DFT results

orthorhombic Sr₄CuAg₃ [Pmm2, orthorhombic]
functional: r²SCAN
field gradient Vzz (Cu): -2.77 ×10²¹ V/m²
field gradient's asymmetry (Cu): 0.88
quadrupole coupling size (Cu): 14.7 MHz
highest NQR line (Cu): 8.26 MHz

Co6ZnAl5 [Cmmm]
functional: r²SCAN
field gradient Vzz (Zn): 0.12 ×10²¹ V/m²
field gradient's asymmetry (Zn): 0.17
quadrupole coupling size (Zn): 0.368 MHz
highest NQR line (Zn): 0.110 MHz

La2CoCu [P21/m]
functional: r²SCAN
field gradient Vzz (Co): -4.31 ×10²¹ V/m²
field gradient's asymmetry (Co): 0.85
quadrupole coupling size (Co): 43.8 MHz
highest NQR line (Co): 8.66 MHz
field gradient Vzz (Cu): -6.21 ×10²¹ V/m²
field gradient's asymmetry (Cu): 0.08

rhombohedral Sc₂Fe₃Ru [R-3m, rhombohedral]
functional: r²SCAN
field gradient Vzz (Ru): -6.36 ×10²¹ V/m²
field gradient's asymmetry (Ru): 0.00
quadrupole coupling size (Ru): 70.8 MHz
highest NQR line (Ru): 21.2 MHz

orthorhombic K₅AsS₄Br₂ [Amm2, orthorhombic]
functional: r2SCAN+rVV10
field gradient Vzz (As): 1.36 ×10²¹ V/m²
field gradient's asymmetry (As): 0.23
quadrupole coupling size (As): 10.2 MHz
highest NQR line (As): 5.16 MHz
field gradient Vzz (Br): -5.43 ×10²¹ V/m²
field gradient's asymmetry (Br): 0.06

tetragonal CsAg₂CeF₈ [I422, tetragonal]
functional: r²SCAN
field gradient Vzz (Cs): 12.8 ×10²¹ V/m²
field gradient's asymmetry (Cs): 0.00
quadrupole coupling size (Cs): 1.06 MHz
highest NQR line (Cs): 0.227 MHz
field gradient Vzz (Ag): 1.80 ×10²¹ V/m²
field gradient's asymmetry (Ag): 0.31

monoclinic SrCaAg₂F₆ [P2₁/c, monoclinic]
functional: r²SCAN
field gradient Vzz (Ag): -6.07 ×10²¹ V/m²
field gradient's asymmetry (Ag): 0.06
field gradient Vzz (Sr): 4.22 ×10²¹ V/m²
field gradient's asymmetry (Sr): 0.26
quadrupole coupling size (Sr): 31.1 MHz
highest NQR line (Sr): 5.16 MHz

Rb3TlAt4 [I4/mmm]
functional: r2SCAN+rVV10
field gradient Vzz (Tl): -3.54 ×10²¹ V/m²
field gradient's asymmetry (Tl): 0.00

orthorhombic NaBaEuSi₃O₉ [P2₁2₁2₁, orthorhombic]
functional: r²SCAN
field gradient Vzz (Na): -0.95 ×10²¹ V/m²
field gradient's asymmetry (Na): 0.80
quadrupole coupling size (Na): 2.39 MHz
highest NQR line (Na): 1.32 MHz
field gradient Vzz (Ba): -7.76 ×10²¹ V/m²
field gradient's asymmetry (Ba): 0.65

tetragonal Y₂Cu₄GaGe₃ [P-4m2, tetragonal]
functional: r²SCAN
field gradient Vzz (Y): 3.72 ×10²¹ V/m²
field gradient's asymmetry (Y): 0.47
field gradient Vzz (Ga): -7.84 ×10²¹ V/m²
field gradient's asymmetry (Ga): 0.00
quadrupole coupling size (Ga): 32.4 MHz
highest NQR line (Ga): 16.2 MHz

tetragonal Ti₅CrRh₄ [P4/mmm, tetragonal]
functional: r²SCAN
field gradient Vzz (Cr): 3.88 ×10²¹ V/m²
field gradient's asymmetry (Cr): 0.00
quadrupole coupling size (Cr): 14.1 MHz
highest NQR line (Cr): 7.04 MHz

hexagonal Ca₂LaGa₆ [P6/mmm, hexagonal]
functional: r²SCAN
field gradient Vzz (Ca): 0.43 ×10²¹ V/m²
field gradient's asymmetry (Ca): 0.00
quadrupole coupling size (Ca): 0.429 MHz
highest NQR line (Ca): 0.092 MHz
field gradient Vzz (Ga): -2.93 ×10²¹ V/m²
field gradient's asymmetry (Ga): 0.93